- gaseous Ru(NH2NH)(CH3)(CO)2: ωB97X-D3(BJ) μ_tot 4.00 D
- NbC (niobium carbide) (Fm-3m), K impurity, rich limits set by the pure elements or spontaneous vacancies, ignoring other compounds: optB86b-vdW on r²SCAN geometries (remark: the same calculation in r2SCAN missed its lab check; may not be converged with the cell's size; this route is in doubt) equilibrium activation energy for diffusion by the Nb vacancy mechanism, relative to its most stable site (Nb-rich limit) 7.18 eV, Q (V_Nb mechanism, equilibrium, C-rich, from the most stable site) 7.05 eV
- interstitial Mo in amorphous SrTiO3, mean over cells' lowest sites: HSE06 on r²SCAN geometries (remark: not checked against measurements; a learned potential made the glass) transition level ε(+6/+5) measured from the VBM 1.62 eV, transition level ε(+5/+4) measured from the VBM 2.28 eV, transition level ε(+4/+3) measured from the VBM 2.87 eV
- LaF3(0001), ligand transfer F* + Ga(CH3)3 → CH3* + GaF(CH3)2, which hands CH3 to a top La atom (originally bonded to 9 F), 1.33 nm² cell: RPBE//r²SCAN+rVV10 (remark: not checked against measurements; the ligand ends on another atom) net reaction energy including product desorption, relative to the separated reactants 1.73 eV, energy of the desorbed gaseous product relative to its adsorbed state -0.01 eV
- a single Cu adatom on Pt(111) with a quarter monolayer of I: RPBE (remark: the same calculation in r2SCAN+rVV10 missed its lab check on metal adatoms; the added element's arrangement is assumed) adsorption energy relative to the free atom (negative = bound) -3.075 eV
- Mo3Si (trimolybdenum silicide) (Pm-3n), free-standing [110] NW (diameter 0.64 nm), 15 atoms per repeat, as Mo11Si4, 300 K, current along the wire: RPBE on rescaled r²SCAN geometries (remark: not checked against measurements; functionals differ widely on its moments; its moments gain little, and may vanish with more k-points) conductance in the ballistic limit 1.62 G₀, ballistic conductance per unit cross-sectional area 0.390 ×10¹⁵ S/m², area-normalized ballistic conductance relative to bulk 0.511, electrical conductivity normalized to the bulk value for the same constant relaxation time 0.125
- unpassivated clean GaN(10-10) surface, reaction GaCl3(g) → GaCl2* + Cl* (dissociative adsorption; GaCl2 goes to the Ga atom and Cl to the N atom) at two top atoms that face each other across a trough (bare Ga and bare N), 1.32 nm² cell: r²SCAN+rVV10 (remark: not checked against measurements) adsorption energy before reaction (negative if bound) -3.25 eV
- ZnTe (F-43m), Sb on Zn's site, in its lowest form at each charge: HSE (remark: not checked against measurements) (+1/0) charge transition level above the VBM at -1.5% hydrostatic volume change 1.372 eV, (+1/0) charge transition level above the VBM at +1.5% hydrostatic volume change 1.418 eV, (+1/0) transition level above the valence band maximum under -2% biaxial (001) in-plane strain, for the lowest-energy orientation 1.296 eV, (+1/0) transition level above the valence band maximum under +2% biaxial (001) in-plane strain, for the lowest-energy orientation 1.314 eV, CTL (+1/0) from the valence band edge at -1% strain, [110] uniaxial loading, most favourable orientation 1.334 eV, CTL (+1/0) from the valence band edge at +1% strain, [110] uniaxial loading, most favourable orientation 1.371 eV